DFT results

| Formula | Space group | Case | Theory | S (n$_{e}$ = 10¹⁹ cm⁻³, T = 300 K, constant τ) [μV/K] | Thermoelectric power from the band structure alone for 10¹⁹ holes/cm³ at room temperature [μV/K] |
|---|---|---|---|---|---|
| ordered AlI$_{1.5}$Br$_{1.5}$ | #157 | temperature: 300, doping: 19 | a constant relaxation time in r2SCAN with spin-orbit coupling | -255 | 324 |
| ZnAuPS4 | I-4 | temperature: 300, doping: 19 | a constant relaxation time in r2SCAN | -156 | 439 |